Calculated properties

BaSrHf2O6 (P4/mmm) (P4/mmm-ordered, unlike-pair fraction 67%) was studied in DFT (r2SCAN) (remark: doubtful: it includes the strain energy of another functional's geometry), where its energy difference ΔE with respect to the P4/mmm arrangement having 33% dissimilar-atom pairs equals 2.019 meV per atom.